DFT results

Task: estimate the PBEsol ΔSCF on r2SCAN+rVV10 geometries result for an N atom (bonded to 2 C and Zr) of intact adsorbed ZrCp(NMe2)3 on clean (-111) face of HfO2 in the monoclinic phase (surface concentration Γ = 0.76 nm⁻²) (remark: its lab check passed, but had no case like this).
Answer: N 1s core ionization energy (relative to the vacuum level of the surface with no adsorbate, calibrated using one experimental peak) 402.70 eV